Simulation summary

Ga4Zn3ScLa2 (space group No. 21), gold substituting for zinc (Au_Zn) (4-fold site), 1 out of 9; HISS; density of states within about 0.4 eV of the Fermi level 0.290 states/eV per atom